DFT results

compound, space group, system, method, remark, result
LaYCN2O2, P3m1, at 20 GPa, vdW-DF-cx, without LO-TO splitting, maximum zone-center phonon frequency (no LO-TO splitting) 2208 cm⁻¹
Co2NbSi3, P-4m2, -, DFT (r2SCAN), without LO-TO splitting, maximum zone-center phonon frequency (no LO-TO splitting) 385 cm⁻¹
LaPtZn, P-6m2, -, DFT (r2SCAN), -, density ρ 9.834 g/cm³; average nearest-neighbor distance ⟨dNN⟩ 2.782 Å; cell length a 4.425 Å; unit-cell parameter c 3.976 Å; avg. NN distance at the Pt site (3 neighbors) 2.555 Å
CdPbSSe, P-6m2, -, hybrid DFT (HSE06), -, computed min. direct gap 1.158 eV
TiZnNi6, Cmmm, -, DFT-PBEsol, -, lowest optical phonon frequency at Γ (imaginary shown as negative) 106.6 cm⁻¹
Cu2Zn4GeSi, P-6m2, on the lattice of Rh2Zn4GeSi, DFT (LDA), -, DOS near EF (about ±0.2 eV) 0.300 states/eV per atom
LiCu2Ni, P4/mmm, -, PET-OMat-S (machine-learned potential), -, highest Γ-point phonon frequency of the simulation cell 435.6 cm⁻¹; enthalpy of mixing ΔH_mix from the Pm-3m end members LiCu3 and LiNi3 -7.740 meV atom⁻¹
ordered PdSi0.5Ge0.5S3, Cm, -, rVV10, -, reciprocal of the direction-averaged inverse hole effective mass 0.999 m0; shear modulus (VRH average) 13.09 GPa; Young's modulus E in the Hill approximation 34.34 GPa; highest Γ-point phonon frequency of the simulation cell 516.2 cm⁻¹; enthalpy of mixing ΔH_mix from the C2/m end members PdGeS3 and PdSiS3 1.228 meV atom⁻¹; Poisson's ratio νH in the Hill approximation 0.311
V4MoC4, I4/m, -, DFT (LDA), doubtful: it includes the strain energy of another functional's geometry, formation energy -0.55 eV atom⁻¹
ScZr3C, Pm-3m, -, DFT (r2SCAN), -, "DOS near EF (about ±0.2 eV) 1.018 states/eV per atom; direction-averaged ωp 3.717 eV; bulk resistivity × MFP, directional mean 11.85 10⁻¹⁶ Ω m²"
rock-salt InN, Fm-3m, -, MACE-MPA-0 (machine-learned potential), -, highest Γ-point phonon frequency of the simulation cell 437.0 cm⁻¹
Hg4Zn3Se2Te5, R3m, +0.8% biaxial strain in the (11-20) plane, PET-OMAD-S (machine-learned potential), without LO-TO splitting, maximum zone-center phonon frequency (no LO-TO splitting) 209 cm⁻¹
ordered MgHfAs0.5P1.5, Pm, at 6 GPa, DFT-PBEsol, without LO-TO splitting, maximum zone-center phonon frequency (no LO-TO splitting) 356 cm⁻¹
KRbS, P63/mmc, -, MS2, -, CBM effective mass 0.32 m0
MgLuZn, P-62m, -, DFT-PBEsol, -, cell length a 7.257 Å; unit-cell parameter c 4.101 Å; density ρ 7.049 g/cm³; average nearest-neighbor distance ⟨dNN⟩ 2.828 Å
Nb2WMo9, Immm, -, r2SCAN+SOC, -, formation energy -0.06 eV atom⁻¹
Ga2NSb, Pmc21, at 6 GPa, SOGGA, -, DOS near EF (about ±0.2 eV) 0.233 states/eV per atom
A15 Mo3Ge, Pm-3n, -, DFT (LDA), -, average volume per atom 14.4 A^3/atom
Nb3Pt4, I4/mmm, -, DFT-PBEsol, -, incompressibility 246 GPa
AgAlSiS4, I-4, -, DFT (LDA), -, formation energy -0.81 eV atom⁻¹
N, C2/c, +2% uniaxial strain along [001], PET-OMAD-S+D3(BJ) (machine-learned potential), -, average volume per atom 23.7 A^3/atom
ordered Zr3In0.5Ga0.5, Pm-3, -, hybrid DFT (HSE06), -, formation energy -0.27 eV atom⁻¹
TiCuAl4, P3m1, -, EAM (force field), without LO-TO splitting, maximum zone-center phonon frequency (no LO-TO splitting) 297 cm⁻¹
Ba2SeTe, R-3m, on the lattice of Pb2SeTe, TASK, -, computed min. direct gap 2.341 eV